{"formula": "Li4SrLa3V6O18", "sg": "P4/mmm, #123", "case": "double counting: fixed, bands: pbesol, kelvin: 600", "xc": "PBEsol+DMFT at 600 K with a fixed double counting", "spectral weight on magnetic ions normalised to the total at the poorer edge of the DMFT energy gap, assigned 0 if there is no gap or a broad band sets it [%]": 0.00}
{"formula": "Ti3NbP5", "sg": "P-62m", "xc": "r²SCAN+rVV10", "volume [Å³/atom]": 15.7}
{"formula": "Hf2WO7", "sg": "P21, #4", "xc": "r²SCAN+rVV10", "volume [Å³/atom]": 11.8}
{"formula": "CrHfNSe2", "sg": "P21/m, #11", "xc": "r²SCAN+rVV10", "density ρ [g/cc]": 7.64, "E_hull (compound itself excluded from the hull) [meV/atom]": 18, "cohesive energy of the solid [eV per atom]": 5.50}